Computed values

Ba2CdS3 in Pnma by r²SCAN+rVV10 => energy above the hull (EAH) 0.0 meV per atom, cohesive energy of the solid 4.44 eV/atom, density 4.80 g/cc
MgNi3Si6 in R-3m by DFT (r2SCAN) => temperature coefficient of resistivity at 300 K 0.41 % per K, volume resistivity at 77 K 0.84 μΩ·cm, electrical resistivity ρ at 300 K of a 8 nm wire oriented along the most favourable of the three axes 22 μΩ·cm, 300 K current-weighted mean free path of conduction electrons 18 nm, Drude lifetime τD at T = 300 K 18 fs, κe (Wiedemann–Franz, 300 K) 78 W/mK
BaW2TeO9 in P21, electrons by HSE06 + SOC => Seebeck coefficient (1e+18 cm⁻³ doping, 900 K) -800 uV/K, Seebeck coefficient (1e+19 cm⁻³ doping, 900 K) -602 uV/K, Seebeck coefficient (1e+20 cm⁻³ doping, 900 K) -403 uV/K, Seebeck coefficient (1e+21 cm⁻³ doping, 900 K) -201 uV/K
FOY in Fddd, hole transport by r²SCAN + SOC => Seebeck coefficient (1e+18 cm⁻³ doping, 900 K) 842 uV/K, Seebeck coefficient (1e+19 cm⁻³ doping, 900 K) 644 uV/K, Seebeck coefficient (1e+20 cm⁻³ doping, 900 K) 445 uV/K, Seebeck coefficient (1e+21 cm⁻³ doping, 900 K) 249 uV/K
BaO12Sr2Y6 in P-6 by DFT (r2SCAN) => elastic stiffness constant C11 189 GPa, elastic stiffness constant C12 71.2 GPa, elastic stiffness constant C13 81.1 GPa, elastic stiffness constant C33 279 GPa, elastic stiffness constant C44 64.7 GPa
CuF6GaNi in P-31c, calculated at 300 K by r²SCAN+U => intragranular κ_lat along the a axis (grain size 100 nm) 2.3 W/mK, lattice thermal conductivity along the b axis within a single 100 nm grain 2.3 W/mK, phonon thermal conductivity in the c direction inside one 100 nm grain 0.97 W/mK
TmPdSn in P-62m by DFT (r2SCAN) => r.m.s. amplitude of thermal vibration of Tm along the c-axis at T = 298 K 0.085 Å, Tm RMS displacement ⊥ c at 298 K 0.085 Å, r.m.s. amplitude of thermal vibration of Pd along the c-axis at T = 298 K 0.102 Å, Pd RMS displacement ⊥ c at 298 K 0.082 Å, r.m.s. amplitude of thermal vibration of Sn along the c-axis at T = 298 K 0.082 Å, Sn RMS displacement ⊥ c at 298 K 0.077 Å
Nb2O9Sr4 in P63/m, hole transport by r²SCAN + SOC (remark: The holes are so heavy that they may hop rather than move in bands, which the calculation assumes) => Seebeck coefficient (1e+18 cm⁻³ doping, 900 K) 830 uV/K, Seebeck coefficient (1e+19 cm⁻³ doping, 900 K) 632 uV/K, Seebeck coefficient (1e+20 cm⁻³ doping, 900 K) 433 uV/K, Seebeck coefficient (1e+21 cm⁻³ doping, 900 K) 234 uV/K